Simulation summary

* Cl1 N1 O2 Rb2 [Cm]: HSE06+D3 calculated smallest direct gap 4.71 eV, mass density 2.74 g/cc, energy relative to the most stable decomposition products 11 meV per atom
* Bi1 K1 O6 Ti2 [R3]: HSE06 calculated smallest direct gap 4.62 eV, mass density 4.90 g/cc [measured: K0.5Bi0.5TiO3 (alloy, P4mm): optical gap 3.01 eV (ceramic, direct, UV-visible); K0.5Bi0.5TiO3 (alloy, tetragonal, P4mm): density 5.77 g/cm³ (ceramic, 298 K, X-ray density, powder XRD Rietveld)]
* Ag1 I2 K1 [Pnma]: HSE06 calculated smallest direct gap 3.32 eV, calculated SOC-corrected band gap 3.08 eV
* Ca1 O3 Pb1 [Ima2]: r2SCAN calculated smallest direct gap 1.00 eV
* Al1 Bi1 Cl6 [P-1]: r2SCAN+rVV10 calculated smallest direct gap 3.91 eV
* Li1 Sc1 Te2 [P3m1]: r2SCAN+rVV10 calculated smallest direct gap 1.57 eV
* Ac1 Cl1 N2 Sr2 [P-3m1]: HSE06 calculated smallest direct gap 1.86 eV
* Ba1 H1 Sb1 Sn1 [R3m]: HSE06 calculated smallest direct gap 0.90 eV, mass density 5.60 g/cc